Calculations on the (101̄0) surface of ordered Hf₀.₅Zr₀.₅C (R3̄m) (3.8-Å-thick slab) with GGA-PBE yield a calculated band gap of 0.41 eV.